- conversion of adsorbed CH3C(CH2)(CH3)NH2 and adsorbed oxygen into adsorbed CH3C(CH)(CH3)NH2 and adsorbed OH on Mo(110): rev-vdW-DF2 C-H distance in the transition state (breaking bond) 1.56 Å, H-O distance in the transition state (forming bond) 1.19 Å, magnitude of the transition state's imaginary frequency (rigid slab) 1311 cm-1, net Bader charge on the adsorbate in the transition state -1.43 e, zero-point correction to the forward barrier -0.15 eV
- the reaction CH3OH* → CH2OH* + H* on Ru(0001) precovered with 1.9 (EtCp) per nm², 1.59 nm² cell: rev-vdW-DF2 C-H distance in the transition state (breaking bond) 1.47 Å, magnitude of the transition state's imaginary frequency (rigid slab) 958 cm-1, net Bader charge on the adsorbate in the transition state -0.21 e, zero-point correction to the forward barrier -0.15 eV
- CH3C(O)NCH2* → CH3C(O)NCH* + H* on Rh(111): rev-vdW-DF2 C-H distance in the transition state (breaking bond) 1.51 Å, magnitude of the transition state's imaginary frequency (rigid slab) 789 cm-1, net Bader charge on the adsorbate in the transition state -0.45 e, zero-point correction to the forward barrier -0.15 eV
- conversion of adsorbed CH3 and adsorbed oxygen into adsorbed CH2 and adsorbed OH on Ir(211): rev-vdW-DF2 C-H distance in the transition state (breaking bond) 1.62 Å, H-O distance in the transition state (forming bond) 1.37 Å, magnitude of the transition state's imaginary frequency (rigid slab) 1509 cm-1, net Bader charge on the adsorbate in the transition state -0.73 e, zero-point correction to the forward barrier -0.13 eV